Simulation summary

scheelite-type ReNaO<sub>4</sub> by hybrid DFT (HSE06) -> calculated smallest direct band-gap energy E<sub>g</sub>,dir 5.13 eV
NbMg<sub>2</sub>N<sub>3</sub> (Cmc2<sub>1</sub>, no. 36) by DFT (r2SCAN) -> average volume per atom 13 Å^3/atom
CrSiO3 (No. 62) by r²SCAN+U -> formation energy -2.6 eV/atom
ZrCr2B6 (P6/mmm), no spin by DFT (r2SCAN) -> formation energy -0.5 eV/atom
Y-211 (CuY<sub>2</sub>BaO<sub>5</sub>) by DFT (r2SCAN) -> ρ<sub>calc</sub> 6.19 g/cm^3, decomposition energy ΔE<sub>d</sub> (compound minus competing phases) -7 meV atom⁻¹, atomisation energy per atom 6.14 eV/atom [experiment: density 6.197 g/cm³ (orthorhombic)]
USiTe3 (R-3) by DFT (PBE) -> ρ<sub>calc</sub> 5.90 g/cm^3, decomposition energy ΔE<sub>d</sub> (compound minus competing phases) 118 meV atom⁻¹, atomisation energy per atom 3.92 eV/atom, Fermi-level density of states 0.62 per eV per atom
IrTi<sub>2</sub>B<sub>2</sub> (P4/mbm, no. 127) by DFT (r2SCAN) -> ρ<sub>calc</sub> 9.29 g/cm^3, atomisation energy per atom 6.80 eV/atom, Fermi-level density of states 0.42 per eV per atom
Bi<sub>3</sub>TlO<sub>4</sub>I<sub>2</sub> (Amm2, no. 38) by hybrid DFT (HSE06) -> calculated band gap E<sub>g</sub> 2.2 eV
WOsLiO<sub>6</sub> (Pbcn, no. 60) by HSE06+D3 -> average volume per atom 11 Å^3/atom
NiCs<sub>2</sub>GeBr<sub>6</sub> (P-6m2, no. 187) by DFT (r2SCAN) -> ρ<sub>calc</sub> 4.35 g/cm^3, decomposition energy ΔE<sub>d</sub> (compound minus competing phases) 22 meV atom⁻¹, atomisation energy per atom 3.03 eV/atom
Nb<sub>4</sub>TiSi<sub>3</sub> (I4/mcm, no. 140) by DFT (PBE) -> average volume per atom 16 Å^3/atom
Li4TiO4 (P-43m) by hybrid DFT (HSE06) -> calculated band gap E<sub>g</sub> 6.5 eV